Computed values

With RPBE//r2SCAN+rVV10, we obtain for the reaction acetone → C3H5O* + H* (by C-H scission, with the H going to the surface's N) on clean TiN(100) (lateral cell area: 1.16 nm²) (remark: not checked against measurements) an adsorbed-product state energy with respect to the isolated reactants (with annealing of the surface) of 0.53 eV.
With transition-state theory on RPBE with PBEsol's prefactor, we obtain for a single Rh adatom at an A step (with a square microfacet), with Sn in every second site of its edge, of Rh(111) (remark: the same calculation in r2SCAN+rVV10 missed its lab check on barriers; the added element's arrangement is assumed) a downhill hop rate across the step edge, per path, 25 °C of 0.45 s⁻¹, a downhill hop rate across the step edge, per path, 100 °C of 160 s⁻¹, a downhill hop rate across the step edge, per path, 250 °C of 140000 s⁻¹ and a downhill hop rate across the step edge, per path, 400 °C of 5.6e+06 s⁻¹.
Calculations on an O atom (neighbours Ga at 1.89 Å (which has 4 O), In at 2.07 Å (5 O), In at 2.26 Å (4 O); 3.91 Å from the defect) at an O vacancy holding one H (charge 0; as H on metal; the missing O was bonded to 2 In and 2 Zn; nearest metals In at 2.1 Å, Zn at 2.4 Å, In at 2.4 Å, Zn at 2.6 Å and Ga at 4.1 Å) in low-density a-InGaZnO$_4$ (ρ = 5.24 g/cm³) with HSE06 on r2SCAN geometries (remark: not checked against measurements; a learned potential made the glass; this form is never the stable one in HSE06) yield a contact hyperfine parameter for O-17 of -66.1 MHz, a principal ¹⁷O HFCC (smallest in magnitude) of -54.3 MHz, an intermediate-magnitude principal value of the ¹⁷O hyperfine tensor of -54.5 MHz and a ¹⁷O HFC tensor principal value of greatest magnitude of -89.5 MHz.
With DD-r2SCAN, we obtain for the point defect Cr$_\text{Ge}$ in diamond-cubic Ge (space group Fd$\bar{3}$m, #227) (most favourable atomic arrangement for each defect charge) a lowest eigenvalue of the elastic dipole tensor in charge state -1, with the Fermi level at the VBM (positive for lattice expansion) of -1.6 eV, an intermediate principal value of the force dipole tensor (elastic dipole, positive for dilation of the crystal) in the -1 charge state, E$_F$ at the valence band top of -0.7 eV and a maximum eigenvalue of the elastic dipole tensor P$_{ij}$ for q = -1 and E$_F$ = E$_{VBM}$ (positive = expansive) of 7.2 eV.
With rev-vdW-DF2 on r2SCAN+rVV10 geometries, we obtain for the reaction Si-N + HF → Si-F + H-N of one molecule with one Si-N bond in amorphous Si4O5N2 (at one 1.73 Å bond picked as typical, with the attacked Si bonded to 2 O and 2 N, and the leaving N to 3 Si at angles of 131° and 131° to the bond) (remark: not checked against measurements; a learned potential made the glass) a ΔE(free molecule + empty glass → pre-reaction complex) of -0.43 eV.
Calculations on interstitial Li in Ta3N5 (space group Cmcm) (with chemical potentials relative to the elements of -1.85 eV for Li) with r2SCAN with HSE06 band edges + a hydrogenic model with r2SCAN's band mass (remark: a lower state may be missing; not checked against measurements) yield a formation energy (charge 0, Fermi level at VBM) of 0.93 eV.
Calculations on the CH$_2$C(C)CH$_2$* → CH$_2$CCH$_2$* + C* step on the Al-terminated (001) facet of θ-CuAl$_2$ with harmonic transition-state theory on rev-vdW-DF2 (remark: this method missed its lab check on barriers; the saddle has no imaginary mode on a rigid slab; a much lower path may exist) yield a 300 °C reverse rate constant per site at unit coverages, log10(k/s⁻¹) of 2.6.
With transition-state theory on optB88-vdW//r2SCAN+rVV10, we obtain for H2 adsorbed on bare Cu(100) slab (1.01 nm² supercell, gas pressure 10 Pa) (remark: not checked against measurements) a log₁₀ of the equilibrium fractional surface coverage of the undissociated molecule at 250 °C, reactions excluded of -10.3.
With transition-state theory on HSE06-D3(BJ)//r2SCAN+rVV10, we obtain for the reaction Ru(tmm)(CO)3 → Ru(tmm)(CO)2* + CO (Ru(tmm)(CO)3 = tricarbonyl(trimethylenemethane)ruthenium) at a full inhibitor layer of (tert-butyl)(dimethylamino)dimethylsilane (bound by SiMe2(tBu)(NMe2) + H* → SiC6H15* + C2H7N; 2.1 per nm²), less one molecule per cell, on amorphous SiO$_2$ surface bearing 4.1 OH groups per nm² (1.45 nm² supercell, gas pressure 10 Pa) (remark: not checked against measurements; one patch of a glass that a learned potential made; the slab has a lower form; with estimated vibrations) a k$_B$ T² d ln k/dT for the reaction from the adsorbed state at 250 °C of 1.79 eV, a base-10 logarithm of the unimolecular rate constant from the adsorbed state in s⁻¹ at 250 °C of -5.3, a log k$_b$ (base 10, backward reaction, s⁻¹) at 250 °C of 10.6 and a log10 of the reactive sticking probability at 250 °C of -17.3.
Calculations on the gas-phase reaction Zr(NCO)4 → Zr(NCO)3 + NCO with PBE0-D3(BJ) yield a R(Zr-N_LG) in the reactant, LG = leaving group of 2.021 Å, a total bond order to the leaving ligand (Wiberg-Mayer analysis) of 0.88, a compliance-based force constant of the bond that breaks of 310 N/m, a q$_{Bader}$(leaving ligand) in the reactant of -0.65 e and an electronic dissociation energy to unrelaxed fragments of 524 kJ/mol.
With DFT (r2SCAN), we obtain for an O atom (bonded to 4 In; 3.01 Å from the defect) at an O vacancy holding two H (charge +2; as one H on metal and a hydroxyl; the missing O was bonded to 4 In; nearest metals In at 2.0 Å, In at 2.1 Å, In at 2.7 Å, In at 2.8 Å and In at 3.8 Å) in In$_2$O$_3$ in the amorphous phase (remark: not checked against measurements; a learned potential made the glass; without the cell's charged background, about 0.2 eV higher per unit of positive charge; with the core hole its sign may differ) an initial-state O 1s core-level binding energy shift relative to the O average in the defect-free film of 0.22 eV and an initial-state oxygen 1s core-electron binding energy minus that of the same atom without the defect of 0.33 eV.
Calculations on ClF⁺ formation from gas-phase ClF$_2$ (e⁻ + ClF$_2$ → ClF⁺ + F + 2e⁻) with B2GP-PLYP-D3(BJ)//ωB97X-D3(BJ) (remark: not checked against measurements) yield an E$_{th}$ (thermochemical, 0 K) of 13.20 eV.
With r2SCAN+rVV10, we obtain for the reaction Si-OH + NH3 → Si-NH2 + H2O of one molecule with one Si-OH bond in amorphous Si$_{36}$O$_{75}$H$_6$ cell representing SiO$_2$ with one OH per six silicon atoms (for a single site chosen for its low-energy transition state, bond length 1.61 Å, the Si under attack bound to 4 O and the departing O to 1 H and 1 Si at 131° to that bond) (remark: the glass is a bond-switching model) a ΔE$_{ZPE}$ (free gas + empty glass → pre-reactive complex) of 0.07 eV and a zero-point vibrational energy correction to ΔE$_{rxn}$ (from the separated molecule and glass, by-product taken out to the gas phase) of -0.02 eV.
With RPBE//rev-vdW-DF2, we obtain for Al(CH$_3$)$_3$ on the Al/Ir-terminated (110) surface of IrAl (remark: the same calculation in rev-vdW-DF2 missed its lab check on binding energies; a bond is so stretched that an adsorbate may be little more than its pieces; some starts fell apart, so it may be short-lived) a harmonic Gibbs free energy of adsorption at 10 Pa and 200 °C of 0.57 eV, a harmonic Gibbs free energy of adsorption at 10 Pa and 300 °C of 0.83 eV and a harmonic Gibbs free energy of adsorption at 10 Pa and 400 °C of 1.10 eV.
With r2SCAN+rVV10, we obtain for a polar o-phase (Pca21) Hf$_{0.5}$Zr$_{0.5}$O$_2$ (001) film with 6 layers of metal ions and vacuum on both sides (polar axis c, Hf and Zr in alternate planes, at +1.5% biaxial strain, with 1 × (OH⁻ added on the positive face and H⁺ added on the negative face) per 27 Å² cell) (remark: not checked against measurements; rough, as the bare film leaves this phase) a ΔE per surface charge pair added by H$_2$O uptake, vs. the bare slab (negative if favorable) of -1.465 eV.
Calculations on MoSi$_2$ deposition via MoI$_4$(g) + 6 SiH$_3$Cl(g) → MoSi$_2$(s) + SiI$_4$(g) + 3 SiCl$_2$(g) + 9 H$_2$(g) with optB88-vdW//rev-vdW-DF2 (remark: this method missed its lab check, putting depositions too far uphill) yield a ΔE$_{el}$ for the reaction of 1.12 eV, a reaction free energy ΔG(T = 200 °C, p$_i$ = 1 bar for each gas) of -2.35 eV, a reaction free energy ΔG(T = 300 °C, p$_i$ = 1 bar for each gas) of -2.98 eV and a reaction free energy ΔG(T = 400 °C, p$_i$ = 1 bar for each gas) of -3.63 eV.